Computed values

## wurtzite ZnO in P63mc, Mn on Zn's site, charge +1, spin 2, about Cs symmetry, nucleus: Zn with 4 O at 1.95 to 2.02 Å, 3.26 Å from the atom with the most spin, mean of 2 alike
PBEsol on HSE06 geometries results
remark: the isotropic part lacks core polarization
isotropic ⁶⁷Zn hyperfine coupling a: 3.18 MHz
axial ⁶⁷Zn hyperfine coupling b (A∥ = a + 2b): 0.25 MHz